Calculated properties

| formula | symmetry | case | theory | optical absorption threshold at 10 per micron [eV] | R at 589 nm [%] | 589 nm refractive index | extinction coefficient at 589 nm | 193 nm refractive index | extinction coefficient at 193 nm | measured |
|---|---|---|---|---|---|---|---|---|---|---|
| orthorhombic GeO₂ (germanium dioxide) | Pbca, no. 61 | lattice fixed to that of TiO₂ | PBEsol | 3.508 | 16.14 | 2.326 | 0.179 | 2.183 | 0.792 | unstrained GeO2 (amorphous): refractive index = 1.6 (glass) |